DFT results

With r²SCAN, we obtain for Hf0.5Zr0.5O2 in the tetragonal P42/nmc phase with 6.25% cerium substitution on the cation sublattice (clamped to the polar phase's (111) plane at -2% biaxial strain, in its own lowest orientation, one quasi-random Hf15Zr15Ce2O64 cell) (remark: not checked against measurements; the tetragonal cell is distorted, and is tetragonal only on average) a smallest of the three pseudocubic lattice parameters of 5.146 Å, a bpc (apc ≤ bpc ≤ cpc) of 5.154 Å and a long-axis lattice parameter of the pseudocubic cell of 5.321 Å.
Calculations on Y-doped antipolar orthorhombic Pbca Hf0.5Zr0.5O2 with 6.25% Y on the cation sites and 1.56% charge-compensating O vacancies on the O sites (clamped to the polar phase's (111) plane at +1% biaxial strain, in its own lowest orientation, one quasi-random Hf15Zr15Y2O63 cell) with r²SCAN (remark: not checked against measurements) yield a smallest of the three pseudocubic lattice parameters of 5.070 Å, a bpc (apc ≤ bpc ≤ cpc) of 5.129 Å and a long-axis lattice parameter of the pseudocubic cell of 5.282 Å.
With r²SCAN, we obtain for t-ZrO2 (space group P42/nmc) co-doped with 3.12% Al and 3.12% Gd on cation sites plus 1.56% compensating V_O per O site (stress-free, one quasi-random Zr30AlGdO63 cell) (remark: not checked against measurements) a smallest of the three pseudocubic lattice parameters of 5.098 Å, a bpc (apc ≤ bpc ≤ cpc) of 5.098 Å and a long-axis lattice parameter of the pseudocubic cell of 5.221 Å.
Calculations on monoclinic (P21/c) HfO2 with uncompensated vacancies on 3.12% of the O sites (stress-free, Hf32O62 cell) with r²SCAN (remark: not checked against measurements) yield a smallest of the three pseudocubic lattice parameters of 5.109 Å, a bpc (apc ≤ bpc ≤ cpc) of 5.178 Å and a long-axis lattice parameter of the pseudocubic cell of 5.286 Å.
Calculations on t-Hf0.5Zr0.5O2 (space group P42/nmc) co-doped with 3.12% Y and 3.12% Sc on cation sites plus 1.56% compensating V_O per O site (stress-free, one quasi-random Hf15Zr15YScO63 cell) with r2SCAN+rVV10 (remark: not checked against measurements) yield a smallest of the three pseudocubic lattice parameters of 5.071 Å, a bpc (apc ≤ bpc ≤ cpc) of 5.074 Å and a long-axis lattice parameter of the pseudocubic cell of 5.173 Å.
Calculations on antipolar orthorhombic (Pbca) HfO2 with Al on 6.25% of the cation sites and F on 3.12% of the anion sites (stress-free, one quasi-random Hf30Al2O62F2 cell) with r²SCAN (remark: not checked against measurements) yield a smallest of the three pseudocubic lattice parameters of 4.994 Å, a bpc (apc ≤ bpc ≤ cpc) of 5.055 Å and a long-axis lattice parameter of the pseudocubic cell of 5.197 Å.
With r2SCAN+rVV10, we obtain for antipolar o-Hf0.5Zr0.5O2 (Pbca) with Ge substituted at 6.25% of the cation sites (clamped to the polar phase's (001) plane at +3% biaxial strain, in its own lowest orientation, one quasi-random Hf15Zr15Ge2O64 cell) (remark: not checked against measurements) a smallest of the three pseudocubic lattice parameters of 4.875 Å, a bpc (apc ≤ bpc ≤ cpc) of 5.168 Å and a long-axis lattice parameter of the pseudocubic cell of 5.436 Å.
With r²SCAN, we obtain for Pbcn-phase HfO2 with Al substituting 6.25% of the cations, compensated by O vacancies at 1.56% of O sites (clamped to the polar phase's (111) plane at +2% biaxial strain, in its own lowest orientation, one quasi-random Hf30Al2O63 cell) (remark: not checked against measurements) a smallest of the three pseudocubic lattice parameters of 4.987 Å, a bpc (apc ≤ bpc ≤ cpc) of 5.164 Å and a long-axis lattice parameter of the pseudocubic cell of 5.551 Å.
With r2SCAN+rVV10, we obtain for HfO2:Nd (6.25 cat%) in the monoclinic P21/c phase with compensating V_O on 1.56% of sites (clamped to the polar phase's (111) plane at +2% biaxial strain, in its own lowest orientation, one quasi-random Hf30Nd2O63 cell) (remark: not checked against measurements) a smallest of the three pseudocubic lattice parameters of 4.969 Å, a bpc (apc ≤ bpc ≤ cpc) of 5.124 Å and a long-axis lattice parameter of the pseudocubic cell of 5.319 Å.
With LDA, we obtain for non-polar orthorhombic (Pbcn) HfO2 with Ta on 12.5% of the cation sites and N on 6.25% of the anion sites (stress-free, one quasi-random Hf28Ta4O60N4 cell) (remark: not checked against measurements) a smallest of the three pseudocubic lattice parameters of 4.867 Å, a bpc (apc ≤ bpc ≤ cpc) of 5.131 Å and a long-axis lattice parameter of the pseudocubic cell of 5.644 Å.
Calculations on tetragonal P42/nmc ZrO2 with Gd substituting 12.5% of the cation sites and charge-compensating vacancies on 3.12% of the O sites (stress-free, one quasi-random Zr28Gd4O62 cell) with r2SCAN+rVV10 (remark: not checked against measurements) yield a smallest of the three pseudocubic lattice parameters of 5.139 Å, a bpc (apc ≤ bpc ≤ cpc) of 5.140 Å and a long-axis lattice parameter of the pseudocubic cell of 5.168 Å.
Calculations on orthorhombic Pbca (antipolar) HfO2 doped with Mo at a 6.25% cation-site fraction, charge balanced by cation vacancies at a 3.12% cation-site fraction (stress-free, one quasi-random Hf29Mo2O64 cell) with r²SCAN (remark: not checked against measurements) yield a smallest of the three pseudocubic lattice parameters of 4.989 Å, a bpc (apc ≤ bpc ≤ cpc) of 5.056 Å and a long-axis lattice parameter of the pseudocubic cell of 5.218 Å.
Calculations on silicon-doped tetragonal ZrO2 (P42/nmc) at 6.25% cation substitution, dopants stacked in consecutive adjacent cation planes normal to the polar structure's b axis (stress-free, Zr30Si2O64 cell) with r²SCAN (remark: not checked against measurements) yield a smallest of the three pseudocubic lattice parameters of 5.075 Å, a bpc (apc ≤ bpc ≤ cpc) of 5.079 Å and a long-axis lattice parameter of the pseudocubic cell of 5.184 Å.
With r2SCAN+rVV10, we obtain for Ce-doped orthorhombic Pbcn HfO2 with 12.5% of cation sites doped (stress-free, one quasi-random Hf28Ce4O64 cell) a smallest of the three pseudocubic lattice parameters of 4.997 Å, a bpc (apc ≤ bpc ≤ cpc) of 5.219 Å and a long-axis lattice parameter of the pseudocubic cell of 5.653 Å.
Calculations on tetragonal P42/nmc Hf0.5Zr0.5O2 with Tm substituting 18.8% of the cation sites and charge-compensating vacancies on 4.69% of the O sites (stress-free, one quasi-random Hf13Zr13Tm6O61 cell) with r²SCAN (remark: not checked against measurements; nearer to cubic than to tetragonal) yield a smallest of the three pseudocubic lattice parameters of 5.131 Å, a bpc (apc ≤ bpc ≤ cpc) of 5.133 Å and a long-axis lattice parameter of the pseudocubic cell of 5.134 Å.
Calculations on Te-doped monoclinic Hf0.5Zr0.5O2 (P21/c) with 12.5% of cation sites substituted (stress-free, one quasi-random Hf14Zr14Te4O64 cell) with r2SCAN+rVV10 (remark: not checked against measurements) yield a smallest of the three pseudocubic lattice parameters of 5.159 Å, a bpc (apc ≤ bpc ≤ cpc) of 5.201 Å and a long-axis lattice parameter of the pseudocubic cell of 5.360 Å.